Computed values

With TASK on r2SCAN+rVV10 geometries, we obtain for a hexagonal wurtzite Al0.67Sc0.33N(0001) slab between the Ti-terminated (111) surfaces of two TiN electrodes shorted together (8 cation planes thick, ordered alloy with zigzag chains of the rarer cation, rock-salt TiN strained to fit the film, single domain, with 1/3 O added for each outermost cation at its top interface, polarized toward the top interface) (remark: not checked against measurements; the electrode is strained by up to 5.6%) an Ez in the film (+z along the out-of-plane polarization) of 5.8 MV/cm.
Calculations on a metal-ferroelectric-metal stack of (001)-oriented Pca2_1 Hf0.5Zr0.5O2 and Si-terminated CoSi2(001) at zero bias (8 cation planes thick, ordered alloy, fluorite-type CoSi2 strained to fit the film, abrupt single-domain model, polarization counted from cubic fluorite, with 1/2 O removed and 1/2 F added for each outermost cation at its top interface, polarized away from the top interface) with TASK on r2SCAN+rVV10 geometries (remark: not checked against measurements; the electrode is strained by up to 5.1%) yield an Ez in the film (+z along the out-of-plane polarization) of 2.1 MV/cm.
With LDA on r2SCAN+rVV10 geometries, we obtain for a shorted metal-ferroelectric-metal structure of Pca2_1 Hf0.5Zr0.5O2(001) with W(110) as top and bottom electrodes (8 cation planes thick, ordered alloy, bcc W strained to fit the film, single domain, polarization counted from cubic fluorite, with Ga in place of all the outermost cations and 1/2 O removed for each outermost cation at its top interface, polarized toward the top interface) (remark: not checked against measurements; an interface reacted) an Ez in the film (+z along the out-of-plane polarization) of 1.8 MV/cm.
With TASK on r2SCAN+rVV10 geometries, we obtain for a shorted capacitor of polar (Pca21) Hf0.5Zr0.5O2 (111) between Rh(111) electrodes (6 cation planes thick, ordered alloy, fcc Rh strained to fit the film, abrupt single-domain model, polarization counted from cubic fluorite, with 1 O removed for each outermost cation at its top interface, polarized away from the top interface) (remark: not checked against measurements) an Ez in the film (+z along the out-of-plane polarization) of 3.7 MV/cm.